| Crystal | System | Theory | Remark | Bond distance of the new C–Zn bond in the final state [Å] |
|---|---|---|---|---|
| fluorinated wz-ZnO(10-10), 11.9 F nm⁻² | ligand transfer F* + Al(CH3)3 → CH3* + AlF(CH3)2, which hands CH3 to a top Zn atom (originally bonded to 4 F and 1 O; already with 1 CH3 in place of as many F; already 4.5 Å from its original site), 1.34 nm² supercell | r2SCAN+rVV10 | the surface is metastable, as it has a lower form | 2.12 |